Simulation summary

Compound, Space group, Method, Theoretical density [g/cm3], Energy relative to competing phases [meV per atom], Cohesive energy per atom [eV/atom], Electronic DOS g(EF) [per eV per atom], experiment
Al, Fm-3m, r2SCAN, 2.82, 1, 3.59, 0.37, "density 2.702 g/cm³ (cubic), cohesive energy 3.39 eV per atom (0 K)"